{"formula": "(210)-oriented RbAcSiO4 surface", "sg": "Pnma", "xc": "r²SCAN", "ΔE_ads of undissociated H2 at the r²SCAN level [eV]": -0.11}